Computed values

compound	symmetry	system	method	remark	result
Ge dangling bond with three Ge back-bonds in the near-interface region of Ge(001) covered by GeO2	-	0.9 Å into the Ge from interface 1, total charge 0, reaction: among the atoms of Ge• + NH3, a step that breaks Ge-Ge and N-H and forms Ge-H and Ge-N	r2SCAN+rVV10	one path at one site in one model; may include a change elsewhere in the stack; not checked against measurements	ΔE_IS vs. DB⁰ + NH3(g) -0.77 eV
Ge-I	-	vanadium in an interstitial position, at the measured lattice, charge +1, spin 2, about Td symmetry, nucleus: Ge with 4 Ge at 2.43 to 2.51 Å and 1 V at 2.57 Å, 2.57 Å from the atom with the most spin, mean of 4 alike	r2SCAN on HSE06 geometries	a mean over unlike nuclei or directions	spin density integrated over the atom's Voronoi cell 0.056 electrons
O vacancy with Mg in place of Hf beside it near the interface of amorphous HfO2 on amorphous In2O3	-	0.0 Å into the a-HfO2 from interface 1	DFT (r2SCAN)	one site in one model; a metastable level in HSE06; involves a charge at which the stack's own anions bond to each other; the same calculation in HSE06 missed its lab check	(+2/+1) charge transition level above the VBM of amorphous In2O3 0.60 eV
amorphous multicomponent oxide with In, Ga and Zn cations in a mole ratio of 5:1:6	-	O atom (bonded to 3 In and 1 Zn; 3.26 Å from the defect) at an O vacancy holding one H (charge -1; as H on metal; the missing O was bonded to 3 In and 1 Zn; nearest metals Zn at 1.7 Å, In at 1.9 Å, In at 2.7 Å, Zn at 3.1 Å and In at 3.2 Å)	DFT (r2SCAN)	not checked against measurements; a learned potential made the glass; metals trap two of the electrons, and in HSE06 such forms are almost never as stable as charge +1; without the cell's charged background, about 0.2 eV higher per unit of positive charge; with the core hole its sign may differ	initial-state O 1s binding energy relative to the average for oxygen in the defect-free film 0.21 eV; O 1s BE shift (initial state only, same atom, defective minus pristine) -0.25 eV
aqueous etching of the Si-Si bond of an edge SiH(OH)-Si on a ten-atom silicon cage capped with H (a cluster model of a (100) silicon face) by neutral HF with H3O⁺	-	explicit solvation by 3 extra waters, 1 molar etchant in preassociated form, associative channel	ωB97M-V/SMD//B3LYP-D4	this method missed its lab check	gas-phase electronic component of the free-energy barrier at 25 °C 154.2 kJ/mol; continuum solvation contribution to the Gibbs energy of activation at 25 °C -127.5 kJ/mol; zero-point energy contribution to the Gibbs free energy of activation at 25 °C 14.9 kJ/mol; thermal enthalpy correction to ΔG‡ (excluding ZPE) at 25 °C 0.9 kJ/mol; entropic contribution (−TΔS‡) to the Gibbs free energy of activation at 25 °C 51.9 kJ/mol
Si(SiH3)3-Cl + HF2⁻ (Si-Cl cleavage in water, cluster model of halogen-etched Si)	-	no further explicit waters, etchant at 1 mol/L, associative path	ωB97M-V/SMD//B3LYP-D4	this method missed its lab check; no saddle was found, so a constrained structure stands in for it; in ωB97M-V/SMD it lies below a neighboring minimum, so is no barrier from that side; with so few waters the separated reactants lie too high, so the etchant seems too reactive	free energy of TS1 (Si–F formation with H transfer) relative to the isolated reactants at 25 °C 21.2 kJ/mol
4H-SiC	P63mc	Cl on C's site next to Ti on Si's site, 4H polytype, charge +2, spin 1/2, on the quasi-cubic site of C and the quasi-cubic site of Si, about Cs symmetry, nucleus: Si with 4 C at 1.82 to 1.91 Å, 3.23 Å from the atom with the most spin, mean of 2 alike	hybrid DFT (HSE06)	the isotropic part lacks core polarization	²⁹Si a_iso -9.52 MHz; b(²⁹Si) (A∥ = a + 2b) -0.87 MHz
reaction Al(Me-amd)(C2H5)* → Al(Me-amd)* + C2H5* on Al/Cu-terminated θ-CuAl2(101)	-	Me-amd: N,N'-dimethylacetamidinate	harmonic transition-state theory on RPBE//rev-vdW-DF2	-	log10 k_fwd (s⁻¹) at 200 °C 8.8; log10 k_fwd (s⁻¹) at 300 °C 9.6; log10 k_fwd (s⁻¹) at 400 °C 10.1; log10(k_rev/s⁻¹) at 300 °C, per site at unit coverages 10.7
the reaction IrF6* → IrF5* + F* on Si-terminated IrSi(011) (axes b < a < c) precovered with 7.6 CH3 per nm²	-	1.57 nm² cell	harmonic transition-state theory on optB88-vdW//rev-vdW-DF2	the same calculation in rev-vdW-DF2 missed its lab check on clean surfaces' barriers; the layer rearranges into a higher form than its reference, and a lower one may exist; may be too fast, as any rise to the separated fragments isn't counted	log10 k_fwd (s⁻¹) at 200 °C 9.9; log10 k_fwd (s⁻¹) at 300 °C 10.3; log10 k_fwd (s⁻¹) at 400 °C 10.6
ZrSiO4	I41/amd	Ge migration by the interstitial mechanism, path: the lowest for long-range travel along one line, charge +4	hybrid DFT (HSE06)	depends on the cell's size; a rival form or path lies close; not checked against measurements	activation volume for migration (positive when the barrier increases with pressure) -2.9 Å^3; rate of change of the diffusion barrier with equibiaxial tensile strain in the (001) plane 1 meV/%; lowest (signed) strain coefficient of the migration energy among orientations, under uniaxial tension along [100] -79 meV/%; (∂E_m/∂ε)_max over orientations, uniaxial stress along [100], tension positive 80 meV/%
nitrogen dangling bond with three Ga neighbours plus an added F atom, near the interface of SiO2 grown on the polar faces of Al0.25Ga0.75N	-	interface 2 (SiO2 on N-polar Al0.25Ga0.75N(000-1)), 1.1 Å into the Al0.25Ga0.75N	hybrid DFT (HSE06)	one site in one model; the passivant doesn't stay bonded at the defect; the defect moves or rebonds away from this site; this method missed its lab check	a_iso (14N, atom with the most spin, q = -1) 34.8 MHz
O vacancy with added H near the amorphous La2O3/amorphous SiO2 interface	-	0.5 Å into the a-La2O3 from interface 1	hybrid DFT (HSE06)	one site in one model; not checked against measurements	passivation reaction energy at the midgap Fermi level of amorphous La2O3, chemical potential set by H2 molecules (negative if exothermic) -1.33 eV
surface-hydroxylated α-Al2O3(0001) with bridge-bonded OH at an areal density of 15.3 nm⁻²	-	band of the C-O stretch of CO bonded to Ru (the higher in wavenumber of 2 such; one mode per cell) at the reacting site after the step Ru(chd)(CO)3 → Ru(chd)(CO)2* + CO (chd = 1,3-cyclohexadiene), 1.4 nm² surface cell	DFT (PBEsol)	the product may have lower forms	average length of the stretching bonds 1.166 Å
amorphous SiO2 on amorphous InGaZnO4	-	added Cl atom (bonded to 1 Zn at 2.43 Å and 2 In at 2.72 to 2.75 Å; 2.5 Å into the amorphous InGaZnO4 from the interface) at an O vacancy with added Cl (charge +1; 2.5 Å into the amorphous InGaZnO4 from the interface) in a stack	HSE06 ΔSCF	atoms' shifts narrowly missed their lab check; one small model of the interface; includes a wider rearrangement of the stack	Cl 2p3/2 BE vs. amorphous InGaZnO4 VBM (calibrated to one measured line) 196.80 eV
indium gallium oxide (amorphous, 2 In per 1 Ga)	-	In atom (bonded to 5 O; 3.78 Å from the defect) at an O vacancy (charge 0; the missing O was bonded to 2 In and 1 Ga; nearest metals In at 1.7 Å, In at 1.9 Å, Ga at 2.0 Å, In at 3.6 Å and In at 3.8 Å)	HSE06 on r2SCAN geometries	such values missed their lab check, which had only other elements; a learned potential made the glass	indium-115 quadrupolar coupling C_Q 296 MHz
intermediate minimum on the potential energy surface for the gas-phase ligand exchange VCl4 + AlI3 → VCl3I + AlClI2	-	doublet, with both the old and the new bonds, off the path	PW6B95-D3(BJ)//ωB97X-D3(BJ)	not checked against measurements	relative enthalpy ΔH at 298 K (isolated reactants taken as zero) -51.2 kJ/mol
metathesis reaction In(C2H5)F2 + Zn(C2H5)2 → In(C2H5)2F + Zn(C2H5)F in the gas phase	-	-	ωB97M-V//ωB97X-D3(BJ)	not checked against measurements	reaction enthalpy ΔH_r (298 K) -33.8 kJ/mol; ΔG of reaction at 100 °C and 1 bar -32.0 kJ/mol; ΔG of reaction at 200 °C and 1 bar -31.6 kJ/mol; ΔG of reaction at 300 °C and 1 bar -31.2 kJ/mol; ΔG of reaction at 400 °C and 1 bar -30.9 kJ/mol
reaction Ru(acac)2* → Ru(acac)* + acac* on Al-terminated RuAl(100) precovered with 7.4 Al per nm²	-	1.61 nm² cell, acac: acetylacetonate	rev-vdW-DF2	this method puts whole depositions too far uphill; the surface itself rearranges	surface reaction energy ΔE, each adsorbate in its own cell -0.82 eV
2H-MoS2	-	iron-for-molybdenum substitution	DD-RSH-CAM	less sure for a partly filled d or f shell; this method missed its lab check	(-1/-2) level's depth below the conduction band minimum 0.36 eV
amorphous multicomponent oxide with In, Ga and Zn cations in a mole ratio of 3:1:2	-	In atom (bonded to 6 O; 3.90 Å from the defect) at interstitial H (charge +1; as a hydroxyl; nearest metals Zn at 2.5 Å, In at 2.5 Å, In at 2.8 Å, In at 2.9 Å and Ga at 2.9 Å)	DFT (r2SCAN)	such values missed their lab check, which had only other elements; a learned potential made the glass	indium-115 quadrupolar coupling C_Q -131 MHz; electric field gradient asymmetry parameter 0.89
wurtzite AlN	P63mc	titanium-for-aluminum substitution adjacent to hydrogen in an interstitial position, charge +1, spin 1/2, about Cs symmetry, nucleus: N with 3 Al at 1.88 to 1.89 Å and 1 Ti at 2.07 Å, 2.07 Å from the atom with the most spin	PBEsol on HSE06 geometries	this charge is never the stable one	isotropic ¹⁴N hfcc -3.47 MHz; ¹⁴N anisotropic hyperfine constant b (A∥ = a + 2b) 1.55 MHz; ¹⁴N nuclear quadrupole coupling constant 0.24 MHz; spin density integrated over the atom's Voronoi cell 0.035 electrons
hydroxylated anatase TiO2(001) surface (4.7 terminal OH/nm²)	-	surface O atom (bonded to 3 Ti, and to Hf of the adsorbate; 1.8 Å below the adsorbate-free surface's top heavy atom; one of 2 alike) beside intact adsorbed HfBr4, coverage = 0.78/nm2	HSE06 ΔSCF on r2SCAN+rVV10 geometries	its lab check passed, but had no case like this; the real surface's full reconstruction is left out	binding energy E_b of the oxygen 1s level with respect to the vacuum level of the surface without adsorbates (calibrated to one measured line) 536.01 eV; E_B(O 1s) − E_B(substrate O 1s) 0.25 eV
indium gallium oxide (amorphous, 1 In per 5 Ga)	-	O atom (bonded to 1 In and 2 Ga; 2.91 Å from the defect) at an O vacancy (charge +2; the missing O was bonded to 1 In and 2 Ga; nearest metals Ga at 2.1 Å, Ga at 2.4 Å, In at 2.5 Å, Ga at 3.6 Å and Ga at 3.6 Å)	DFT (r2SCAN)	such values missed their lab check; a learned potential made the glass; includes a lasting rearrangement of the glass	¹⁷O NMR quadrupolar coupling parameter C_Q 4.26 MHz; electric field gradient asymmetry parameter 0.35
monoclinic ZrO2	P21/c	carbon in an interstitial position, net magnetization 1 μB (q = -3), 0 μB (q = -4), metastable geometry for q = -4	DD-r2SCAN	one charge is never the lowest (negative U); the same atoms are lower as another defect; the host also self-traps holes; such barriers missed their lab check, and real ones can be far lower	activation barrier for capture of a hole at charge -4, Marcus model 2.11 eV
transition state for the gas-phase protolysis reaction PtF6 + HI → PtF5I + HF	-	step 2 of 2 on the triplet surface	ωB97X-D3(BJ)	-	total spin population on the atoms of the first reactant 0.48
V_O defect in amorphous Sn-Zn oxide, Sn/Zn = 1/2	-	site mean	hybrid DFT (HSE06)	a learned potential made the glass; not checked against measurements; the RPA puts such levels lower in energy; some of its traps are shallow in r2SCAN, and may ionise in a larger cell	(+2/0) level's depth below the conduction band minimum 0.01 eV; CTL (+2/0) depth from the CBM, including any downhill hop at each charge -0.08 eV; (+2/0) level depth below E_C, both charge states fixed at one site 0.18 eV
oxygen ingress at the stepped (211) face of rhodium	-	O coverage 5.6 nm⁻² (4 per cell), least strongly bound atom, lowest-energy subsurface site at depth ≤ 2.15 Å → lowest-energy site at depth 2.15–4.3 Å, others stay on the surface	r2SCAN+rVV10 + harmonic transition-state theory on rescaled rev-vdW-DF2 geometries and vibrations	not checked against measurements; the slab may have a lower magnetic state	decimal logarithm of the rate constant k in reciprocal seconds at 200 °C -8.0; decimal logarithm of the rate constant k in reciprocal seconds at 300 °C -4.3; decimal logarithm of the rate constant k in reciprocal seconds at 400 °C -1.7
COOH on Ru(0001) precovered with C5HF6O2 (hfac) at 1.3 per nm²	-	1.59 nm² cell, hfac: hexafluoroacetylacetonate	RPBE//rev-vdW-DF2	the same calculation in rev-vdW-DF2 missed its lab check on clean surfaces	ΔE_f (vs. H2O(g), CH4(g), H2(g)) 1.97 eV
amorphous multicomponent oxide with In, Ga and Zn cations in a mole ratio of 1:2:1	-	O atom (bonded to 1 In, 1 Ga and 2 Zn at 1.96 to 2.11 Å), melt-quench model no. 8, without defects	DFT (r2SCAN)	such values missed their lab check; a learned potential made the glass	¹⁷O NMR quadrupolar coupling parameter C_Q -1.11 MHz; electric field gradient asymmetry parameter 0.07
c-In2O3	-	phosphorus-for-oxygen substitution, charge +2, spin 1/2, about C1 symmetry, nucleus: In with 4 O at 2.07 to 2.17 Å and 1 P at 2.36 Å, 2.36 Å from the atom with the most spin	PBEsol on HSE06 geometries	this charge is never the stable one	quadrupolar coupling constant C_Q of ¹¹⁵In -162 MHz; spin density integrated over the atom's Voronoi cell 0.008 electrons
reaction ZrI4* + AlH2* → AlH2I* + ZrI3* on Al-terminated D023-ZrAl3(110)	-	-	harmonic transition-state theory on r2SCAN+rVV10//rev-vdW-DF2	the same calculation in rev-vdW-DF2 missed its lab check on barriers	log₁₀(k_1/s⁻¹), forward step, per site with θ = 1 for each adsorbed reactant, T = 200 °C 2.0; log₁₀(k_1/s⁻¹), forward step, per site with θ = 1 for each adsorbed reactant, T = 300 °C 3.9; log₁₀(k_1/s⁻¹), forward step, per site with θ = 1 for each adsorbed reactant, T = 400 °C 5.2; log10(k_rev/s⁻¹) at 300 °C, per site at unit coverages 4.1
aqueous-phase reaction in which peroxyacetic acid oxidizes the Si–H bond of the silicon model cluster SiH(SiH3)(OH)–H	-	microsolvated by 3 additional waters, etchant at 1 mol L⁻¹, alternative to the lowest-energy path found, oxidation in a single step	PBE0-D3(BJ)/SMD//B3LYP-D4	this method missed its lab check	Gibbs free energy of activation ΔG‡ at 25 °C for the greatest climb from the reactants or any previously reached minimum 103.0 kJ/mol